Simulation summary

Compound, Symmetry, Case, Functional, Ballistic conductance per area (across the (001) plane) [×10¹⁵ S/m²], Ballistic conductance per area (across the (100) plane) [×10¹⁵ S/m²], Ballistic conductance per area (across the (110) plane) [×10¹⁵ S/m²], Ballistic conductance per area (across the (101) plane) [×10¹⁵ S/m²], Ballistic conductance per area (across the (111) plane) [×10¹⁵ S/m²]
Nb5Se4, I4/m, r2SCAN structure, r2SCAN, 0.448, 0.319, 0.310, 0.440, 0.428